Computed values

| compound | space group | functional | result |
|---|---|---|---|
| KTl2NbS4 | Pmn21 | r2SCAN+rVV10 | principal component of the electric field gradient at the potassium site 0.96 ×10²¹ V/m²; asymmetry parameter η of the K EFG tensor 0.54; K quadrupolar coupling constant CQ (absolute value) 1.41 MHz; K NQR frequency ν_NQR (highest line) 0.736 MHz; principal component of the electric field gradient at the thallium site -13.0 ×10²¹ V/m²; asymmetry parameter η of the Tl EFG tensor 0.50 |
| U2CuSb4 | P-4m2 | r²SCAN | principal component of the electric field gradient at the copper site 0.11 ×10²¹ V/m²; asymmetry parameter η of the Cu EFG tensor 0.00; Cu quadrupolar coupling constant CQ (absolute value) 0.574 MHz; Cu NQR frequency ν_NQR (highest line) 0.287 MHz |
| Hf2Zr3NbN6 | C2/m | r²SCAN | principal component of the electric field gradient at the niobium site -1.49 ×10²¹ V/m²; asymmetry parameter η of the Nb EFG tensor 0.04; Nb quadrupolar coupling constant CQ (absolute value) 11.5 MHz; Nb NQR frequency ν_NQR (highest line) 1.92 MHz |
| LaGa3 | P63/mmc | r²SCAN | principal component of the electric field gradient at the lanthanum site -2.25 ×10²¹ V/m²; asymmetry parameter η of the La EFG tensor 0.00; La quadrupolar coupling constant CQ (absolute value) 11.2 MHz; La NQR frequency ν_NQR (highest line) 2.40 MHz; principal component of the electric field gradient at the gallium site -1.39 ×10²¹ V/m²; asymmetry parameter η of the Ga EFG tensor 0.57 |
| YZr2Cu | No. 99 | r²SCAN | principal component of the electric field gradient at the yttrium site -7.44 ×10²¹ V/m²; asymmetry parameter η of the Y EFG tensor 0.00; principal component of the electric field gradient at the copper site -2.20 ×10²¹ V/m²; asymmetry parameter η of the Cu EFG tensor 0.00; Cu quadrupolar coupling constant CQ (absolute value) 11.7 MHz; Cu NQR frequency ν_NQR (highest line) 5.85 MHz |
| C10H9ClN2O4 | Pc | r2SCAN+rVV10 | principal component of the electric field gradient at the chlorine site 0.53 ×10²¹ V/m²; asymmetry parameter η of the Cl EFG tensor 0.19; Cl quadrupolar coupling constant CQ (absolute value) 1.04 MHz; Cl NQR frequency ν_NQR (highest line) 0.526 MHz |
| La3Co2Ge4 | C2/m | r²SCAN | principal component of the electric field gradient at the cobalt site -4.02 ×10²¹ V/m²; asymmetry parameter η of the Co EFG tensor 0.97; Co quadrupolar coupling constant CQ (absolute value) 40.8 MHz; Co NQR frequency ν_NQR (highest line) 7.86 MHz |
| AuGeP | No. 5 | r²SCAN | principal component of the electric field gradient at the germanium site 5.33 ×10²¹ V/m²; asymmetry parameter η of the Ge EFG tensor 0.06; Ge quadrupolar coupling constant CQ (absolute value) 25.3 MHz; Ge NQR frequency ν_NQR (highest line) 4.21 MHz; principal component of the electric field gradient at the phosphorus site 4.32 ×10²¹ V/m²; asymmetry parameter η of the P EFG tensor 0.40 |
| Ba2Pd5Au12 | No. 166 | r²SCAN | principal component of the electric field gradient at the barium site 5.00 ×10²¹ V/m²; asymmetry parameter η of the Ba EFG tensor 0.00; Ba quadrupolar coupling constant CQ (absolute value) 28.5 MHz; Ba NQR frequency ν_NQR (highest line) 14.3 MHz |
| Ca4Bi2S | No. 142 | r2SCAN+rVV10 | principal component of the electric field gradient at the bismuth site -25.7 ×10²¹ V/m²; asymmetry parameter η of the Bi EFG tensor 0.67; Bi quadrupolar coupling constant CQ (absolute value) 262 MHz; Bi NQR frequency ν_NQR (highest line) 42.0 MHz; principal component of the electric field gradient at the sulfur site 4.11 ×10²¹ V/m²; asymmetry parameter η of the S EFG tensor 0.00 |
| Cs3PCl7 | No. 127 | r2SCAN+rVV10 | principal component of the electric field gradient at the phosphorus site -0.96 ×10²¹ V/m²; asymmetry parameter η of the P EFG tensor 0.03 |
| Rh3Ir3Pt | R-3 | r²SCAN | principal component of the electric field gradient at the rhodium site 1.68 ×10²¹ V/m²; asymmetry parameter η of the Rh EFG tensor 0.49 |